Calculated properties

Q: What does r2SCAN give for an O atom (neighbours Ga at 1.89 Å (which has 4 O), In at 2.05 Å (5 O), In at 2.22 Å (5 O); 1.94 Å from the defect) at an O vacancy holding one H (charge -1; as H on metal; the missing O was bonded to 2 In and 1 Ga; nearest metals Ga at 2.1 Å, Ga at 2.3 Å, In at 2.6 Å, In at 2.8 Å and In at 3.5 Å) in amorphous InGaZnO4 (remark: not checked against measurements; a learned potential made the glass; it may ionize in a larger cell; metals trap two of the electrons, and in HSE06 such forms are almost never as stable as charge +1; without the cell's charged background, about 0.2 eV higher per unit of positive charge; with the core hole its sign may differ)?
A: The O 1s BE shift (initial state only) vs. mean O BE of the defect-free film is 0.05 eV and the O 1s binding energy shift in the initial-state approximation, relative to the same atom without the defect is 0.70 eV.